First-principles data

Crystal & Functional & Shear modulus [GPa] & Young's modulus [GPa] \\
\hline
paracostibite (cobalt antimony sulfide) & r²SCAN & 91 & 218 \\